First-principles data

amorphous oxide with a metal composition of In:Ga:Zn = 2:3:1, In atom (bonded to 4 O at 2.01 to 2.12 Å), pristine structure from quench run 6 by HSE06 on r²SCAN geometries (remark: such values missed their lab check, which had only other elements; a learned potential made the glass) -> quadrupole coupling constant C_Q of ¹¹⁵In 217 MHz
indium zinc oxide (amorphous, 1 In per 2 Zn), In atom (bonded to 4 O at 2.05 to 2.10 Å), pristine structure from quench run 5 by r2SCAN meta-GGA (remark: such values missed their lab check, which had only other elements; a learned potential made the glass) -> quadrupole coupling constant C_Q of ¹¹⁵In -209 MHz, EFG asymmetry parameter η 0.40
amorphous In-Ga-Zn oxide (In:Ga:Zn = 3:2:1), In atom (bonded to 6 O; 3.78 Å from the defect) at interstitial H (charge -1; as H on metal; nearest metals In at 1.8 Å, In at 2.2 Å, Ga at 3.0 Å, Zn at 3.6 Å and In at 3.7 Å) by LAK on r²SCAN geometries (remark: such values missed their lab check, which had only other elements; a learned potential made the glass; usually not the lowest form at this charge; includes a lasting rearrangement of the glass) -> quadrupole coupling constant C_Q of ¹¹⁵In -322 MHz
indium zinc oxide (amorphous, 2 In per 1 Zn), In atom (with a share of the trapped electrons; neighbours O at 2.12, 2.15, 2.28 and 2.56 Å; nearest metal In at 2.97 Å; 4.5 Å from the defect) at interstitial H (charge -1; as a hydroxyl; nearest metals Zn at 2.5 Å, Zn at 2.6 Å, In at 2.7 Å, In at 2.8 Å and In at 2.9 Å) by r2SCAN meta-GGA (remark: such values missed their lab check, which had only other elements; a learned potential made the glass; metals trap two of the electrons, and in HSE06 such forms are almost never as stable as charge +1; includes a lasting rearrangement of the glass) -> quadrupole coupling constant C_Q of ¹¹⁵In 192 MHz, EFG asymmetry parameter η 0.25
In$_{2}$O$_{3}$ in the amorphous phase, In atom (bonded to 4 O and 1 H; to 5 O without the defect; 2.39 Å from the defect) at an O vacancy holding two H (charge +2; as one H on metal and a hydroxyl; the missing O was bonded to 4 In; nearest metals In at 2.0 Å, In at 2.3 Å, In at 2.4 Å, In at 2.9 Å and In at 4.0 Å) by HSE06 on r²SCAN geometries (remark: such values missed their lab check, which had only other elements; a learned potential made the glass) -> quadrupole coupling constant C_Q of ¹¹⁵In -190 MHz
indium gallium oxide (amorphous, 2 In per 1 Ga), In atom (with a share of the trapped electrons; neighbours O at 2.17, 2.21, 2.23, 2.34 and 2.37 Å; nearest metal Ga at 3.08 Å; 1.86 Å from the defect) at an O vacancy (charge 0; the missing O was bonded to 2 In and 1 Ga; nearest metals Ga at 1.5 Å, In at 1.9 Å, In at 2.4 Å, In at 3.2 Å and Ga at 3.3 Å) by HSE06 on r²SCAN geometries (remark: such values missed their lab check, which had only other elements; a learned potential made the glass) -> quadrupole coupling constant C_Q of ¹¹⁵In 118 MHz, EFG asymmetry parameter η 0.42
amorphous In-Ga-Zn oxide (In:Ga:Zn = 4:1:1), In atom (bonded to 5 O; to 6 O without the defect; 2.55 Å from the defect) at an O vacancy with one H 2.6 Å away (charge -1; as H on metal; the missing O was bonded to 3 In and 1 Zn; the metals nearest to the vacant site are Ga at 1.7 Å, In at 1.7 Å, In at 2.5 Å, In at 2.9 Å and Zn at 3.2 Å) by r2SCAN meta-GGA (remark: such values missed their lab check, which had only other elements; a learned potential made the glass; metals trap two of the electrons, and in HSE06 such forms are almost never as stable as charge +1) -> quadrupole coupling constant C_Q of ¹¹⁵In 401 MHz, EFG asymmetry parameter η 0.48
indium zinc oxide (amorphous, 5 In per 1 Zn), In atom (bonded to 6 O at 2.05 to 2.34 Å), pristine structure from quench run 5 by HSE06 on r²SCAN geometries (remark: such values missed their lab check, which had only other elements; a learned potential made the glass) -> quadrupole coupling constant C_Q of ¹¹⁵In 282 MHz
amorphous In-Ga-Zn oxide (In:Ga:Zn = 1:1:2), In atom (bonded to 6 O; 3.97 Å from the defect) at an O vacancy with one H 2.4 Å away (charge -1; as H on metal; the missing O was bonded to 1 In, 1 Ga and 2 Zn; the metals nearest to the vacant site are Zn at 1.5 Å, Zn at 1.6 Å, In at 2.0 Å, Ga at 3.0 Å and Ga at 3.6 Å) by HSE06 on r²SCAN geometries (remark: such values missed their lab check, which had only other elements; a learned potential made the glass; it may ionize in a larger cell; metals trap two of the electrons, and in HSE06 such forms are almost never as stable as charge +1; includes a lasting rearrangement of the glass) -> quadrupole coupling constant C_Q of ¹¹⁵In -265 MHz
indium zinc oxide (amorphous, 1 In per 1 Zn), In atom (bonded to 5 O at 2.08 to 2.23 Å), pristine structure from quench run 5 by HSE06 on r²SCAN geometries (remark: such values missed their lab check, which had only other elements; a learned potential made the glass; the sign means little, as η is near 1) -> quadrupole coupling constant C_Q of ¹¹⁵In 97 MHz
indium gallium oxide (amorphous, 3 In per 1 Ga), In atom (bonded to 7 O; to 6 O without the defect; 3.76 Å from the defect) at an O vacancy (charge 0; the missing O was bonded to 2 In and 2 Ga; nearest metals Ga at 1.5 Å, Ga at 1.7 Å, In at 2.5 Å, In at 2.7 Å and In at 3.6 Å) by LAK on r²SCAN geometries (remark: such values missed their lab check, which had only other elements; a learned potential made the glass) -> quadrupole coupling constant C_Q of ¹¹⁵In 158 MHz
amorphous In-Ga-Zn oxide (In:Ga:Zn = 10:1:1), In atom (bonded to 5 O at 2.04 to 2.19 Å), defect-free, quenched sample 7 by r2SCAN meta-GGA (remark: such values missed their lab check, which had only other elements; a learned potential made the glass) -> quadrupole coupling constant C_Q of ¹¹⁵In 280 MHz, EFG asymmetry parameter η 0.78
amorphous oxide with a metal composition of In:Ga:Zn = 5:1:3, In atom (bonded to 6 O at 2.18 to 2.36 Å), pristine structure from quench run 6 by r2SCAN meta-GGA (remark: such values missed their lab check, which had only other elements; a learned potential made the glass) -> quadrupole coupling constant C_Q of ¹¹⁵In -171 MHz, EFG asymmetry parameter η 0.86
amorphous In-Ga-Zn oxide (In:Ga:Zn = 1:1:4), In atom (bonded to 4 O and 1 H; to 4 O without the defect; 2.10 Å from the defect) at an O vacancy holding two H (charge 0; as two H on metals; the missing O was bonded to 1 In, 1 Ga and 2 Zn; nearest metals Ga at 1.8 Å, Zn at 2.1 Å, In at 2.4 Å, Zn at 2.6 Å and Ga at 3.3 Å) by r2SCAN meta-GGA (remark: such values missed their lab check, which had only other elements; a learned potential made the glass) -> quadrupole coupling constant C_Q of ¹¹⁵In -138 MHz, EFG asymmetry parameter η 0.55
indium zinc oxide (amorphous, 1 In per 3 Zn), In atom (bonded to 5 O; 2.60 Å from the defect) at interstitial H (charge +1; as a hydroxyl; nearest metals Zn at 2.3 Å, Zn at 2.4 Å, In at 2.6 Å, In at 2.8 Å and In at 2.9 Å) by HSE06 on r²SCAN geometries (remark: such values missed their lab check, which had only other elements; a learned potential made the glass) -> quadrupole coupling constant C_Q of ¹¹⁵In -223 MHz
amorphous oxide with a metal composition of In:Ga:Zn = 2:1:2, In atom (bonded to 5 O; 3.58 Å from the defect) at interstitial H (charge -1; as a hydroxyl; nearest metals Zn at 2.6 Å, Zn at 2.7 Å, In at 2.7 Å, Ga at 3.0 Å and Zn at 3.2 Å) by r2SCAN meta-GGA (remark: such values missed their lab check, which had only other elements; a learned potential made the glass; it may ionize in a larger cell; metals trap two of the electrons, and in HSE06 such forms are almost never as stable as charge +1; includes a lasting rearrangement of the glass) -> quadrupole coupling constant C_Q of ¹¹⁵In -122 MHz, EFG asymmetry parameter η 0.14
indium gallium oxide (amorphous, 1 In per 2 Ga), In atom (bonded to 6 O; to 5 O without the defect; 3.21 Å from the defect) at an O vacancy (charge 0; the missing O was bonded to 3 Ga; nearest metals Ga at 1.4 Å, Ga at 1.6 Å, Ga at 2.3 Å, In at 3.2 Å and In at 3.7 Å) by HSE06 on r²SCAN geometries (remark: such values missed their lab check, which had only other elements; a learned potential made the glass; includes a lasting rearrangement of the glass) -> quadrupole coupling constant C_Q of ¹¹⁵In -288 MHz
amorphous In-Ga-Zn oxide (In:Ga:Zn = 1:4:1), In atom (bonded to 5 O and 1 H; to 6 O without the defect; 2.21 Å from the defect) at an O vacancy holding one H (charge +1; as H on metal; the missing O was bonded to 1 In, 1 Ga and 2 Zn; nearest metals Zn at 1.9 Å, Zn at 1.9 Å, In at 2.2 Å, Ga at 2.5 Å and Ga at 3.6 Å) by HSE06 on r²SCAN geometries (remark: such values missed their lab check, which had only other elements; a learned potential made the glass) -> quadrupole coupling constant C_Q of ¹¹⁵In 274 MHz
amorphous oxide with a metal composition of In:Ga:Zn = 1:3:2, In atom (bonded to 6 O; 2.87 Å from the defect) at interstitial H (charge -1; as a hydroxyl; nearest metals Ga at 2.5 Å, Zn at 2.5 Å, Zn at 2.6 Å, Ga at 2.7 Å and In at 2.9 Å) by r2SCAN meta-GGA (remark: such values missed their lab check, which had only other elements; a learned potential made the glass; metals trap two of the electrons, and in HSE06 such forms are almost never as stable as charge +1; includes a lasting rearrangement of the glass) -> quadrupole coupling constant C_Q of ¹¹⁵In 231 MHz, EFG asymmetry parameter η 0.23
amorphous oxide with a metal composition of In:Ga:Zn = 2:1:3, In atom (with a share of the trapped electrons; neighbours O at 2.16, 2.19, 2.25 and 2.35 Å; nearest metal Zn at 2.81 Å; 1.76 Å from the defect) at an O vacancy (charge 0; the missing O was bonded to 2 In and 2 Zn; nearest metals Zn at 1.4 Å, In at 1.8 Å, Zn at 1.9 Å, In at 2.5 Å and In at 3.5 Å) by HSE06 on r²SCAN geometries (remark: such values missed their lab check, which had only other elements; a learned potential made the glass) -> quadrupole coupling constant C_Q of ¹¹⁵In -146 MHz, EFG asymmetry parameter η 0.41
amorphous oxide with a metal composition of In:Ga:Zn = 3:1:1, In atom (bonded to 6 O at 2.08 to 2.44 Å), pristine structure from quench run 8 by HSE06 on r²SCAN geometries (remark: such values missed their lab check, which had only other elements; a learned potential made the glass) -> quadrupole coupling constant C_Q of ¹¹⁵In -144 MHz
indium gallium oxide (amorphous, 1 In per 1 Ga), In atom (bonded to 5 O; 3.45 Å from the defect) at an O vacancy holding one H (charge +1; as H on metal; the missing O was bonded to 1 In and 2 Ga; nearest metals Ga at 1.9 Å, Ga at 1.9 Å, In at 2.4 Å, In at 3.4 Å and Ga at 3.5 Å) by HSE06 on r²SCAN geometries (remark: such values missed their lab check, which had only other elements; a learned potential made the glass) -> quadrupole coupling constant C_Q of ¹¹⁵In 162 MHz
amorphous In-Ga oxide (In:Ga = 1:5), In atom (bonded to 6 O at 2.07 to 2.44 Å), defect-free, quenched sample 5 by r2SCAN meta-GGA (remark: such values missed their lab check, which had only other elements; a learned potential made the glass) -> quadrupole coupling constant C_Q of ¹¹⁵In 339 MHz, EFG asymmetry parameter η 0.88
amorphous oxide with a metal composition of In:Ga:Zn = 5:1:6, In atom (with a share of the trapped electrons; neighbours O at 2.08, 2.11 and 2.18 Å; nearest metal In at 2.96 Å; 1.5 Å from the defect) at an O vacancy (charge 0; the missing O was bonded to 3 In; nearest metals In at 1.5 Å, In at 2.2 Å, In at 2.6 Å, In at 3.5 Å and Zn at 3.5 Å) by r2SCAN meta-GGA (remark: such values missed their lab check, which had only other elements; a learned potential made the glass; includes a lasting rearrangement of the glass; the sign means little, as η is near 1) -> quadrupole coupling constant C_Q of ¹¹⁵In -188 MHz, EFG asymmetry parameter η 0.87